| Formula | Symmetry | Case | Method | Closest B-Ni contact [Å] | B–vacancy distance (vacancy on the nearest ideal Si site) [Å] |
|---|---|---|---|---|---|
| Ni2Si | Pnma | B trapped at a vacancy of Si, B next to 9 Ni | r²SCAN | 2.06 | 0.12 |